Calculated properties

PET-OMat-S (machine-learned potential) run on Fe2CoNiB2 (space group Cm) finished: bulk modulus = 238 GPa
DFT (PBEsol) run on (100)-oriented rutile vanadium dioxide surface (space group No. 136), 11.3 Å thick film finished: work function = 5.77 eV; vs observed: VO2 (P21/c): work function 4.81 eV
DFT (PBE) run on Ba3TiNb2O9 (space group P-3m1) finished: energy of formation = -2.95 eV/atom
DFT (PBE) run on HfSi₃O₈ (space group No. 10) finished: lattice constant a = 4.388 Å, lattice constant b = 2.843 Å, lattice constant c = 8.917 Å, β of the conventional cell = 90.19 °